compound & symmetry & functional & result \\
\hline
SnZr2HfO8 & P-1 & DFT (PBEsol) & mean distance from Sn to its 6 nearest neighbours 2.074 Å \\
ZrSnO4 & P21/c & DFT (PBEsol) & mean distance from Sn to its 6 nearest neighbours 2.084 Å; mean distance from Zr to its 6 nearest neighbours 2.127 Å \\
SnHfZn2O6 & Cm & DFT (PBE) & mean distance from Sn to its 6 nearest neighbours 2.124 Å; mean distance from Hf to its 6 nearest neighbours 2.124 Å \\
MgSn4Se3Te2 & Cm & DFT (PBE) & mean distance from Sn to its 6 nearest neighbours 3.106 Å \\
SnHfSrBaO6 & P2/m & r2SCAN meta-GGA & mean distance from Sn to its 6 nearest neighbours 2.058 Å; mean distance from Hf to its 6 nearest neighbours 2.062 Å \\
ordered SnS1.25Se0.75 & Cm & DFT (PBEsol) & mean distance from Sn to its 6 nearest neighbours 2.626 Å \\
Sn2ZrPb3O9 & Cm & DFT (PBEsol) & mean distance from Sn to its 6 nearest neighbours 2.066 Å \\
Sc2Sn2Te5 & Cm & DFT (PBE) & mean distance from Sn to its 6 nearest neighbours 3.139 Å \\
BiSnSbTe4 & C2/m & r2SCAN meta-GGA & mean distance from Sn to its 6 nearest neighbours 3.094 Å \\
Cr2PbSnO8 & Immm & DFT (PBEsol) & mean distance from Sn to its 6 nearest neighbours 2.067 Å \\
Al4SnSiO10 & Amm2 & DFT (PBEsol) & mean distance from Sn to its 6 nearest neighbours 2.059 Å \\
SnHfO4 & P2/c & DFT (PBE) & mean distance from Sn to its 6 nearest neighbours 2.096 Å \\
ordered HfSn0.5Si0.5O4 & P-1 & DFT (PBEsol) & mean distance from Sn to its 6 nearest neighbours 2.063 Å \\
SnPb5S4Se2 & Cmmm & DFT (PBEsol) & mean distance from Sn to its 6 nearest neighbours 2.943 Å \\
SnTiSe4O12 & P-1 & DFT (PBEsol) & mean distance from Sn to its 6 nearest neighbours 2.067 Å \\
PtSnZr2S8 & C2/m & DFT (PBE) & mean distance from Sn to its 6 nearest neighbours 2.607 Å; mean distance from Pt to its 6 nearest neighbours 2.436 Å \\